[r2SCAN molecular dynamics] α-quartz SiO2(0001) with 9.7 geminal silanols per nm², then modified (added HCl: 4.2 per nm²), recoil ejection of H3O from the surface, kick along the outward normal to the group H3O as a whole, which has no covalent bonds to the surface and whose O is outermost, 1.44 nm² cell at 0 K (remark: not checked against measurements; it's an ion on the surface but leaves neutral, so this includes moving an electron; the threshold for a recoil of one of its atoms alone could be quite different): threshold recoil energy = 6.79 eV, ratio of the threshold recoil energy to the frozen-atom removal energy = 1.05
[r2SCAN molecular dynamics] Si(100)-(2×1), with one OH and one H on each dimer, and every OH on the same side of the row, then modified (OH replaced by F: 0.8 per nm²), recoil ejection of F from the surface, kick along the outward normal to the F atom, which has 1 F-Si bond to the surface and lies 0.59 Å below the highest atom, 1.18 nm² cell at 0 K (remark: this method missed its lab check on differences between elements' cohesive energies): threshold recoil energy = 6.62 eV, ratio of the threshold recoil energy to the frozen-atom removal energy = 1.13